HgCd2STe2 (P3m1), Bi(Te) center (next to 1 Cd and 3 Hg), substituted fraction x = 1/8 | HSEsol (remark: doubtful) | total spin moment per cell: 0.015 μ_B | largest on-site spin moment: 0.005 μ_B
PtNiGeSi (Pmn2_1), (100) slab, slab thickness = 3.5 Å | RPBE | density of states within about 0.2 eV of the Fermi energy: 0.643 states/eV per atom
Tl2PbSnTe4 (C2/m), (100) slab, slab thickness = 22.2 Å | PBEsol | work function Φ: 4.2 eV
Ga2NP (P3m1), (11-20) slab, slab thickness = 3.5 Å | PBE | computed lowest direct bandgap: 2.328 eV